GeO4Sn [#30], neutral O monovacancy (V_O) (next to 2 Ge and 1 Sn), supercell size: 24 atoms, reference: pure elements
functional: MACE-MPA-0 (machine-learned potential)
defect formation enthalpy ΔHf: 3.95 eV